Simulation summary

DFT-r2SCAN gives Zr₅Ru₄Cu (space group #123) a nearest neighbours (Zr–Ru) of 2.82 Å and a nearest neighbours (Zr–Cu) of 2.83 Å. DFT-r2SCAN gives SrMgIn3 (space group I-4m2) a nearest neighbours (In–In) of 2.81 Å, a nearest neighbours (Mg–In) of 2.93 Å and a nearest neighbours (Sr–In) of 3.61 Å. DFT-r2SCAN predicts that HfZr3Si4 (space group Pm) has a nearest neighbours (Si–Si) of 2.46 Å, a nearest neighbours (Hf–Si) of 2.72 Å and a nearest neighbours (Zr–Si) of 2.72 Å. DFT-r2SCAN predicts that Pd₂ZrTe₄ (space group #63) has a nearest neighbours (Pd–Te) of 2.65 Å and a nearest neighbours (Zr–Te) of 2.92 Å. DFT-r2SCAN gives CaPt₄Zn₈ (space group #139) a nearest neighbours (Pt–Zn) of 2.58 Å and a nearest neighbours (Ca–Zn) of 2.99 Å. r²SCAN+rVV10 predicts that C₉H₇ClO₂ (space group #14) has a nearest neighbours (H–O) of 1.01 Å, a nearest neighbours (C–H) of 1.09 Å, a nearest neighbours (C–O) of 1.23 Å, a nearest neighbours (C–C) of 1.47 Å and a nearest neighbours (C–Cl) of 1.76 Å. DFT-r2SCAN predicts that Y₆GaAl₅ (space group #65) has a nearest neighbours (Y–Al) of 3.09 Å and a nearest neighbours (Y–Ga) of 3.09 Å. DFT-r2SCAN predicts that CrMnB4 (space group Immm) has a nearest neighbours (B–B) of 1.74 Å, a nearest neighbours (Cr–B) of 2.29 Å and a nearest neighbours (Mn–B) of 2.30 Å. DFT-r2SCAN gives W₅RhIr₄ (space group #123) a nearest neighbours (W–Rh) of 2.75 Å, a nearest neighbours (Ir–Ir) of 2.76 Å, a nearest neighbours (W–Ir) of 2.76 Å and a nearest neighbours (W–W) of 2.76 Å. DFT-r2SCAN predicts that pyrochlore Eu₂Pt₂O₇ has a nearest neighbours (Pt–O) of 2.03 Å and a nearest neighbours (Eu–O) of 2.23 Å. DFT-r2SCAN predicts that Tl₂CuPdF₆ (space group #139) has a nearest neighbours (Cu–F) of 1.92 Å, a nearest neighbours (Pd–F) of 2.15 Å and a nearest neighbours (Tl–F) of 2.90 Å. r²SCAN+rVV10 gives C13H17BO3 (space group P-1) a nearest neighbours (C–H) of 1.08 Å, a nearest neighbours (C–O) of 1.22 Å, a nearest neighbours (B–O) of 1.36 Å and a nearest neighbours (C–C) of 1.38 Å.